Computed values

| crystal | system | theory | remark | quadrupole coupling C_Q of ¹⁷O [MHz] | field-gradient asymmetry η |
|---|---|---|---|---|---|
| amorphous In-Ga oxide (In:Ga = 2:1) | O atom (bonded to 4 In at 2.12 to 2.27 Å), defect-free, quenched sample 2 | r2SCAN meta-GGA | such values missed their lab check; a learned potential made the glass | 2.60 | 0.39 |